{"formula": "gaseous PdF4⁻", "case": "doublet, anion of: palladium tetrafluoride", "xc": "ωB97X-D3(BJ)", "shortest center-to-ligand Pd-F distance [Å]": 1.867, "maximum centre-to-ligand Pd–F distance [Å]": 1.929, "smallest fluorine–palladium–fluorine angle [deg]": 90, "θ_max(F–Pd–F) [deg]": 180}